First-principles data

Zr2HfCr2S8 in C2/m, #12 by HSE06 -> largest on-site spin moment 3.107 μB